Computed values

According to PBEsol+SOC, Mn2HgCdTe4 (space group #156) (lattice parameters set to CdHgZn2Te4 values) has a theoretical band gap of 0.00 eV.